Computed values

Compound; Space group; experimental value; Method; Result
diselenium pentoxide (Se2O5); P21/c; -; r2SCAN; electronic contribution to the dielectric constant 3.35
S4SiTl4; Cc; -; HSEsol; "electronic contribution to the dielectric constant 6.85; wavenumber of the lowest optical phonon at the Γ point 20 cm⁻¹; highest zone-centre vibrational frequency including the LO shift 535 cm⁻¹"
AsCuGaP3Si2; P1; -; r2SCANh; "electronic contribution to the dielectric constant 10.67; wavenumber of the lowest optical phonon at the Γ point 109 cm⁻¹; highest zone-centre vibrational frequency including the LO shift 513 cm⁻¹"
lanthanum oxybromide (LaOBr); P4/nmm; -; r2SCAN; "electronic contribution to the dielectric constant 4.30; wavenumber of the lowest optical phonon at the Γ point 90 cm⁻¹; highest zone-centre vibrational frequency including the LO shift 528 cm⁻¹; average polar-mode frequency ⟨ω⟩ 119 cm⁻¹"
O11V2W2; P-1; -; r2SCAN; "electronic contribution to the dielectric constant 5.53; wavenumber of the lowest optical phonon at the Γ point 41 cm⁻¹; highest zone-centre vibrational frequency including the LO shift 1076 cm⁻¹; maximum principal value of the tungsten Born effective charge tensor 10.90 e; largest principal refractive index 2.54"
zinc metasilicate (ZnSiO3); Pnma; -; PBE0; "electronic contribution to the dielectric constant 3.65; wavenumber of the lowest optical phonon at the Γ point 143 cm⁻¹; highest zone-centre vibrational frequency including the LO shift 912 cm⁻¹; average polar-mode frequency ⟨ω⟩ 215 cm⁻¹"
Cs3F2O6ScSi2; P-3m1; -; r2SCAN; "electronic contribution to the dielectric constant 2.86; wavenumber of the lowest optical phonon at the Γ point 51 cm⁻¹; highest zone-centre vibrational frequency including the LO shift 1050 cm⁻¹"
InO3Ta; R-3; -; r2SCANh; "electronic contribution to the dielectric constant 4.99; wavenumber of the lowest optical phonon at the Γ point 46 cm⁻¹; highest zone-centre vibrational frequency including the LO shift 777 cm⁻¹"
strontium metatantalate (SrTa2O6); P-31m; -; HSE06; "electronic contribution to the dielectric constant 3.55; wavenumber of the lowest optical phonon at the Γ point 25 cm⁻¹; highest zone-centre vibrational frequency including the LO shift 782 cm⁻¹"
Mg2Sn(CN2)N2; P-3m1; -; r2SCAN; "electronic contribution to the dielectric constant 4.75; wavenumber of the lowest optical phonon at the Γ point 112 cm⁻¹; highest zone-centre vibrational frequency including the LO shift 2298 cm⁻¹"
As12BaCs11YZr5; P1; -; r2SCAN; "electronic contribution to the dielectric constant 6.01; wavenumber of the lowest optical phonon at the Γ point 18 cm⁻¹; highest zone-centre vibrational frequency including the LO shift 282 cm⁻¹"
triclinic WO3; P-1; WO3 (P21/c): electronic permittivity 5 (300 K); r2SCANh; "electronic contribution to the dielectric constant 4.91; wavenumber of the lowest optical phonon at the Γ point 45 cm⁻¹; highest zone-centre vibrational frequency including the LO shift 1098 cm⁻¹"
Zn2SiO4; Fd-3m; -; r2SCAN; "electronic contribution to the dielectric constant 3.65; wavenumber of the lowest optical phonon at the Γ point 99 cm⁻¹; highest zone-centre vibrational frequency including the LO shift 940 cm⁻¹; average polar-mode frequency ⟨ω⟩ 284 cm⁻¹"
Gd9NbO28Ti6; R-3m; -; HSE06, on the structure from r2SCAN; electronic contribution to the dielectric constant 4.82
CaMg5Ta2O2N6; P4bm; -; r2SCAN; "electronic contribution to the dielectric constant 6.85; wavenumber of the lowest optical phonon at the Γ point 98 cm⁻¹; highest zone-centre vibrational frequency including the LO shift 788 cm⁻¹; average polar-mode frequency ⟨ω⟩ 220 cm⁻¹"
NbMoO4; I41md; -; HSE06, on the structure from r2SCAN+U; electronic contribution to the dielectric constant 6.92
CsGeLuO4; Pna21; -; r2SCANh; "electronic contribution to the dielectric constant 2.65; wavenumber of the lowest optical phonon at the Γ point -59 cm⁻¹; highest zone-centre vibrational frequency including the LO shift 933 cm⁻¹"
Hf3S5Te; P31m; -; r2SCAN; electronic contribution to the dielectric constant 8.50
pseudobrookite-type O5Sc2Ti; -; -; r2SCAN; "electronic contribution to the dielectric constant 4.44; wavenumber of the lowest optical phonon at the Γ point 102 cm⁻¹; highest zone-centre vibrational frequency including the LO shift 861 cm⁻¹; average polar-mode frequency ⟨ω⟩ 231 cm⁻¹; smallest eigenvalue of the total (electronic + ionic) static dielectric tensor 12.6"
CaCrO7P2; P-1; -; PBEsol+U; "electronic contribution to the dielectric constant 3.15; minimum optical vibrational frequency 67 cm⁻¹; highest zone-centre vibrational frequency including the LO shift 1209 cm⁻¹; inverse effective dielectric constant (1/ε_∞ − 1/ε_0) 0.197"
AlC6As; P63mc; -; r2SCAN; "electronic contribution to the dielectric constant 3.87; wavenumber of the lowest optical phonon at the Γ point 80 cm⁻¹; highest zone-centre vibrational frequency including the LO shift 2088 cm⁻¹; average polar-mode frequency ⟨ω⟩ 192 cm⁻¹"
Fe2TaO5; P-1; -; HSE06, on the structure from r2SCAN+U; electronic contribution to the dielectric constant 5.11
C3CsF15Hf6N6O2; Cm; -; r2SCANh; "electronic contribution to the dielectric constant 2.67; wavenumber of the lowest optical phonon at the Γ point 25 cm⁻¹; highest zone-centre vibrational frequency including the LO shift 2332 cm⁻¹"
Ca3Mg2N2O2; R-3m; -; HSE06; "electronic contribution to the dielectric constant 4.08; wavenumber of the lowest optical phonon at the Γ point 129 cm⁻¹; highest zone-centre vibrational frequency including the LO shift 663 cm⁻¹"